Simulation summary

RPBE//rev-vdW-DF2 run on reaction Rh(CH3C(O)CC(CH3)O)(acac)* → Rh(acac)* + CH3C(O)CC(CH3)O* on Al/Rh-terminated RhAl(110), acac: acetylacetonate (remark: this method puts whole depositions too far uphill) finished: reaction energy (each species adsorbed separately) = 0.06 eV
r2SCAN on r2SCAN+rVV10 geometries run on a-Zr2Al2O7, reaction Al-O + H2O → Al-OH + H-O of one molecule with one Al-O bond, one site chosen for a low-lying TS, bond length 1.75 Å, attacked Al neighbors: 4 O, leaving O neighbors: 2 Al + 1 Zr, angles to the bond: 108°, 112° (remark: the same calculation in r2SCAN+rVV10 missed its lab check on reaction energies; a learned potential made the glass; other bonds change too; the search is unsure in glasses with a metal; the molecule falls apart with no barrier; the attacked bond doesn't fully break) finished: reaction energy (from the free gas and the empty glass, negative if favourable) = -0.23 eV
HSE06-D3(BJ)//r2SCAN+rVV10 with a ωB97M-V cluster correction run on otherwise hydrogen-terminated Si(110) surface, reaction Ge2H6(g) → Ge2H5* + H* (dissociative adsorption) at two bonded surface atoms (bare Si and bare Si), A = 1.25 nm² per surface cell (remark: not checked against measurements; other bonds change too; the product isn't quite the equation's) finished: reaction energy (from the separated reactants to the product) = -1.44 eV
RPBE//r2SCAN+rVV10 run on hydroxylated m-ZrO2(-111) [4.5 bridging OH nm⁻²], etch step *Zr + *OH + HCl(g) → *Zr-Cl + H2O(g) (HCl turning OH into H2O), surface area of 1.33 nm² per cell (remark: not checked against measurements) finished: reaction energy (from the separated reactants to the separated products) = -0.54 eV, reaction energy (from the separated reactants to the separated products, at the best site found) = -0.54 eV, reaction energy (from the separated reactants to the adsorbed products, before desorption) = -1.18 eV, desorption energy of the gaseous product = 0.64 eV
ωB97M-V//r2SCAN+rVV10 run on amorphous Si3N4 with 4.3 NH2 and 4.3 NH per nm², reaction N-H* + Hf(OtBu)4 → N-Hf(OtBu)3* + tBuOH (Hf(OtBu)4 = tetrakis(tert-butoxo)hafnium), 2.33 nm² cell (remark: not checked against measurements; its edge-sharing tetrahedra may be unusually reactive; one patch of a glass that a learned potential made; the slab has a lower form) finished: reaction energy (from the separated reactants to the adsorbed products) = -1.52 eV, reaction energy (from the separated reactants to the separated products) = -0.72 eV, desorption energy of the gaseous product = 0.80 eV
r2SCAN+rVV10 run on OH-terminated amorphous HfO2 (6.7 OH nm⁻²), reaction O-[C5H13O2Si]* + Hf(NEtMe)4 → O-Hf(NEtMe)3* + [C5H13O2Si]NEtMe* (Hf(NEtMe)4 = tetrakis(ethylmethylamido)hafnium) at a full inhibitor layer of trimethoxy(propyl)silane (bound by Si(nPr)(OMe)3 + H* → SiC5H13O2* + CH4O; 2.5 per nm²), less one molecule per cell,, A = 1.19 nm² per cell (remark: not checked against measurements; one patch of a glass that a learned potential made; other bonds change too) finished: reaction energy (from the separated reactants to the adsorbed products) = -0.10 eV
ωB97M-V//r2SCAN+rVV10 run on OH-terminated amorphous SiO2 (4.1 OH nm⁻²), reaction O-[C3H9Si]* + Hf(MeCp)2Me2 → O-Hf(MeCp)2Me* + [C3H9Si]Me (Hf(MeCp)2Me2 = dimethylbis(methylcyclopentadienyl)hafnium) at a full inhibitor layer of (dimethylamino)trimethylsilane (bound by SiMe3(NMe2) + H* → SiC3H9* + C2H7N; 2.8 per nm²), A = 1.45 nm² per cell (remark: not checked against measurements; one patch of a glass that a learned potential made; the slab has a lower form) finished: reaction energy (from the separated reactants to the adsorbed products) = -0.46 eV, reaction energy (from the separated reactants to the separated products) = -0.84 eV
rev-vdW-DF2 run on the reaction Ru(C6H6)* → Ru(cyclo[CCHCHCHCHCH])* + H* on Ru(10-15) (remark: this method puts whole depositions too far uphill) finished: reaction energy (each species adsorbed separately) = 0.02 eV
r2SCAN+rVV10//rev-vdW-DF2 run on dissociation of adsorbed SiI3 into adsorbed SiI2 and I on Cu(111) (remark: not checked against measurements) finished: reaction energy (each species adsorbed separately) = -0.58 eV
RPBE//rev-vdW-DF2 run on conversion of adsorbed Al(C2H5)3Br and adsorbed TaBr4 into adsorbed Al(C2H5)2Br and adsorbed Ta(C2H5)Br4 on Al-terminated Al3Ta(110) (remark: this method puts whole depositions too far uphill) finished: reaction energy (each species adsorbed separately) = 0.70 eV
rev-vdW-DF2 run on reaction Ir(cod)(Cp)* + H* → Ir(cod)* + CpH* on Ir(111), cod: 1,5-cyclooctadiene (remark: this method puts whole depositions too far uphill) finished: reaction energy (each species adsorbed separately) = -2.54 eV
rev-vdW-DF2//r2SCAN+rVV10 run on clean (0001) facet of Co, reaction Hf(NMe2)4 → C8H23HfN4* + H* (by C-H scission; Hf(NMe2)4 = tetrakis(dimethylamido)hafnium) at a full inhibitor layer of acetylacetone (enol) (bound by Hacac → C5H7O2* + ½ H2; 2.7 per nm²), A = 1.47 nm² per cell (remark: not checked against measurements; a product has no bond to the surface, and might desorb; the inhibitors move aside, over an unknown barrier) finished: reaction energy (from the separated reactants to the adsorbed products) = 0.48 eV
RPBE//rev-vdW-DF2 run on the reaction N(CH3)2* → CH3NCH2* + H* on Mo(321) (remark: not checked against measurements) finished: reaction energy (each species adsorbed separately) = -0.16 eV
optB88-vdW//rev-vdW-DF2 run on PtSi(011) surface step from PtF6* + SiI3* to PtF5* + SiFI3* (terminating layer Si, crystal axes b < a < c) (remark: this method puts whole depositions too far uphill; a pose with a barely broken bond is lower) finished: reaction energy (each species adsorbed separately) = -1.03 eV
rev-vdW-DF2 run on the reaction Al(CH3CH(CH2)CH3)3* → Al(CH3CH(CH2)CH3)2* + CH3CH(CH2)CH3* on Al/Ni-terminated NiAl(110) (remark: this method puts whole depositions too far uphill) finished: reaction energy (each species adsorbed separately) = -0.30 eV
optB88-vdW//rev-vdW-DF2 run on CH2CHC* → CHCHC* + H* on the Si-terminated NiSi2(111) surface (remark: not checked against measurements) finished: reaction energy (each species adsorbed separately) = 0.08 eV
RPBE//rev-vdW-DF2 run on *Al(CH3CH(CH2)CH3)2Br → *Al(CH3CH(CH2)CH3)2 + *Br on Al3Sc(111) (Al/Sc termination) (remark: this method puts whole depositions too far uphill) finished: reaction energy (each species adsorbed separately) = -0.25 eV
rev-vdW-DF2 run on CH3OH + Cl → CH3O + HCl reaction with all species adsorbed on Rh(111) (remark: not checked against measurements) finished: reaction energy (each species adsorbed separately) = 1.32 eV
RPBE//rev-vdW-DF2 run on the reaction Ti(N(CH3)2)2Cl2* → Ti(N(CH3)2)Cl2* + N(CH3)2* on Al-terminated γ-TiAl(110) (remark: this method puts whole depositions too far uphill) finished: reaction energy (each species adsorbed separately) = -0.20 eV
rev-vdW-DF2//r2SCAN+rVV10 run on Ru(0001) surface covered by disordered RuO2 with 3.8 OH/nm² (Ru native-oxide model), reaction O-H* + Ru(EtCp)2 → O-Ru(EtCp)* + EtCpH (Ru(EtCp)2 = bis(ethylcyclopentadienyl)ruthenium) at a full inhibitor layer of (dimethylamino)trimethylsilane (bound by SiMe3(NMe2) + H* → SiC3H9* + C2H7N; 2.5 per nm²), less one molecule per cell,, A = 1.57 nm² per cell (remark: not checked against measurements; its electronic state is in doubt; one patch of a glass that a learned potential made; the separated products may be too high) finished: reaction energy (from the separated reactants to the separated products) = 0.79 eV
rev-vdW-DF2 run on N loss from CH3N* to give CH3* and N* on N-terminated ε-TaN(10-11) (remark: not checked against measurements) finished: reaction energy (each species adsorbed separately) = -0.21 eV
rev-vdW-DF2 on r2SCAN+rVV10 geometries run on a-Si2N2O, reaction Si-N + H2O → Si-OH + H-N of one molecule with one Si-N bond, attack on the Si of an SiN4 unit at one 1.79 Å bond chosen for a low saddle point, leaving N shared by 3 Si at 93° and 156° to that bond (remark: the same calculation in r2SCAN+rVV10 missed its lab check on reaction energies; a learned potential made the glass) finished: reaction energy (from the free gas and the empty glass, negative if favourable) = -0.90 eV
r2SCAN+rVV10//rev-vdW-DF2 run on splitting of Ti(C6H6)2* into Ti(C6H6)* and C6H6* on the Al3Ti(110) surface with aluminum as the outermost layer (remark: this method puts whole depositions too far uphill) finished: reaction energy (each species adsorbed separately) = -1.31 eV
r2SCAN+rVV10 run on otherwise clean Si(001)-2×1, reaction CH3* + H* → CH4(g) (recombinative desorption) at neighbouring atoms of two dimers in one row (Ge-CH3 and Ge-H), 2.36 nm² cell (remark: not checked against measurements; the reference surface relaxed to a lower form) finished: reaction energy (to the separated products) = 0.88 eV, reaction energy (to the adsorbed products, before desorption) = 0.70 eV, desorption energy of the gaseous product = 0.17 eV
rev-vdW-DF2//r2SCAN+rVV10 run on OH-terminated amorphous TiO2 (4.1 OH nm⁻²), reaction O-H* + Ru(tmm)(CO)3 → O-Ru(CO)3(tmm·H)* (Ru(tmm)(CO)3 = tricarbonyl(trimethylenemethane)ruthenium), A = 1.46 nm² per cell (remark: not checked against measurements; one patch of a glass that a learned potential made) finished: reaction energy (from the separated reactants to the adsorbed products) = -1.02 eV
rev-vdW-DF2//r2SCAN+rVV10 run on bare C54-TiSi2(001) slab, reaction Ru(cymene)(chd) → Ru(cymene)* + chd* (with further changes of bonds; Ru(cymene)(chd) = (1,3-cyclohexadiene)(p-cymene)ruthenium), A = 1.57 nm² per cell (remark: not checked against measurements; the slab has a lower form) finished: reaction energy (from the separated reactants to the adsorbed products) = -3.61 eV
r2SCAN+rVV10 run on a-MgSiO3, reaction Mg-O + H2O → Mg-OH + H-O of one molecule with one Mg-O bond, single typical site, bond length 2.35 Å, first shell of target Mg: 6 O, of leaving O: 1 Si and 3 Mg, angles to the bond at O: 79°, 113°, 126° (remark: this method missed its lab check on reaction energies; a learned potential made the glass; other bonds change too; the search is unsure in glasses with a metal; the molecule falls apart with no barrier) finished: reaction energy (from the free gas and the empty glass, negative if favourable) = 0.24 eV
r2SCAN+rVV10 run on clean (110) facet of W, reaction MoCl5 → MoCl4* + Cl* at a full inhibitor layer of acetylacetone (enol) (bound by Hacac → C5H7O2* + ½ H2; 2.7 per nm²), less one molecule per cell,, A = 1.48 nm² per cell (remark: not checked against measurements; other bonds change too) finished: reaction energy (from the separated reactants to the adsorbed products) = -6.63 eV
rev-vdW-DF2 run on reaction SiH2Cl* → SiH2* + Cl* on Si-terminated ZrSi2(021) (axes c < a < b) (remark: not checked against measurements) finished: reaction energy (each species adsorbed separately) = -0.61 eV
r2SCAN+rVV10 run on amorphous SiBCN with 8% H (modelled as Si28B24N54C8H10), reaction B-C + HF → B-F + H-C of one molecule with one B-C bond, at one 1.78 Å bond picked as typical, with the attacked B bonded to 3 N and 1 C, and the leaving C to 3 B and 1 Si at angles of 81°, 94° and 122° to the bond (remark: this method missed its lab check on reaction energies; the glass is a bond-switching model; this glass's gap and easiest reactions may be those of defects; the molecule splits at another bond first) finished: reaction energy (from the free gas and the empty glass, negative if favourable) = -0.15 eV
HSE06-D3(BJ)//r2SCAN+rVV10 run on OH-terminated amorphous Al2O3 (7.2 OH nm⁻²), reaction O-H* + HfCp(OMe)3 → O-Hf(OMe)3* + CpH (HfCp(OMe)3 = (cyclopentadienyl)trimethoxohafnium), A = 1.11 nm² per cell (remark: not checked against measurements; one patch of a glass that a learned potential made; other bonds change too; the slab has a lower form) finished: reaction energy (from the separated reactants to the adsorbed products) = -2.94 eV, reaction energy (from the separated reactants to the separated products) = -2.19 eV, desorption energy of the gaseous product = 0.75 eV
optB88-vdW//rev-vdW-DF2 run on dissociation of adsorbed CH3C(CH)OH into adsorbed CH3C(C)OH and adsorbed H on the Ru/Si-terminated (110) surface of CsCl-type RuSi (remark: not checked against measurements) finished: reaction energy (each species adsorbed separately) = -0.15 eV